{"compound": "tetragonal BaCo2N2 (barium cobalt nitride)", "space_group": "I4/mcm", "system": "(101)-oriented surface, 10.0 Å thick", "method": "WC", "remark": "doubtful: it includes the strain energy of another functional's geometry", "surface energy γ [J/m2]": 1.3}